Calculated properties

monolayer of In2Se2Te adopting the α-In2Se3 structure, layer sequence Se–In–Te–In–Se from top to bottom, in a form that is polar, but stacked as AbBaC, on its own relaxed lattice by DFT (PBEsol) (remark: not checked against measurements; rough, as the gap is nearly or fully closed; the gap closes away from the polar form, so it's sensitive to the k-mesh) -> total energy referenced to the polar state 5.13 meV per 5-atom cell
α-In2Se3-type Ga2SSe2 QL, atomic order S-Ga-Se-Ga-Se (bottom first), the polar form is the one with its fourfold metal below, in a form with sixfold metals and the middle anion centred (AbCaB), on its own relaxed lattice by DFT-LDA (remark: not checked against measurements; the gap closes away from the polar form, so it's sensitive to the k-mesh) -> total energy referenced to the polar state 222.61 meV per 5-atom cell